Simulation summary

Compound, Space group, System, Method, Remark, Result
electron-attachment-induced fragmentation of vapor-phase RhO3 into RhO2⁻ and neutral O, -, -, PBE0-D3(BJ)//ωB97X-D3(BJ), not checked against measurements; the double hybrid and the other functionals disagree, thermodynamic threshold energy at 0 K 0.54 eV
am-In2O3, -, "In atom (with a share of the trapped electrons; neighbours O at 2.07, 2.18, 2.21 and 2.30 Å; nearest metal In at 2.97 Å; 4.66 Å from the defect) at interstitial H (charge -1; as a hydroxyl; nearest metals In at 2.4 Å, In at 2.5 Å, In at 2.6 Å, In at 2.8 Å and In at 3.1 Å)", r2SCAN, "not checked against measurements; a learned potential made the glass; the structure isn't a minimum in HSE06; metals trap two of the electrons, and in HSE06 such forms are almost never as stable as charge +1; includes a lasting rearrangement of the glass; without the cell's charged background, about 0.2 eV higher per unit of positive charge; with the core hole its sign may differ", "initial-state In 1s core-level shift (CLS) from the mean In binding energy in the defect-free film 0.46 eV; In 1s binding energy shift without final-state effects, relative to the same atom in the absence of the defect 0.37 eV"
SiO2 on Si0.75Ge0.25(001) strained to Si, -, "Si dangling bond (backed by two Si and one Ge, a model of the Pb1 centre) near the interface, 1.0 Å into the Si0.75Ge0.25 from interface 1, total charge 0, reaction: Si-H + HF → Si-F + H2", RPBE + transition-state theory with a kT/h prefactor, one path at one site in one model; the products have a lower arrangement; not checked against measurements, "log10 kr (s⁻¹, ZPE-corrected, T = 125 °C) -2.2; log10 kr (s⁻¹, ZPE-corrected, T = 400 °C) 4.2"
the gas-phase dissociation IrCl(CO)2⁻ → Ir(CO)2⁻ + Cl, -, -, ωB97M-V//ωB97X-D3(BJ), "not checked against measurements; unsure, as CCSD(T) disagrees", dissociation energy at 0 K 4.18 eV
CoSi2, Fm-3m, "freestanding (111) thin film (t = 3.99 nm), slab of 39 atomic layers cleaved to leave Si 0.77 Å above the underlying Co plane on each face", RPBE on rescaled r²SCAN geometries, -, N(EF) 0.426 states/(eV atom)
the reaction Mo((CH3)3CN)2(N(CH3)2)2* → Mo((CH3)3CN)(N(CH3)2)2* + (CH3)3CN* on Mo(321), -, -, r²SCAN+rVV10//rev-vdW-DF2, this method puts whole depositions too far uphill, "energy change of the surface reaction, each species adsorbed on its own -2.23 eV"
"InMe3 adsorbed on aminated monoclinic HfO2(001), with 3.8 bridging NH2 and 3.8 bridging OH per nm²", -, molecularly adsorbed at 0.95 per nm², ωB97M-V//r²SCAN+rVV10, "not checked against measurements; the surface is metastable, as it has a lower form", binding energy to the surface (negative if bound) -1.22 eV
"Se-doped GaN (P63mc, 2.08% of N sites substituted, 9.2×10²⁰ cm⁻³)", -, "periodic dopants in charge state q = 0, undoped lattice parameters from r2SCAN, w/o SOC", TASK on r²SCAN geometries, not checked against measurements, "electron–dopant coupling strength (RMS matrix element × cell volume, Δk = 0.61 Å⁻¹, 1.21 eV from the CB edge) 65 eV Å³"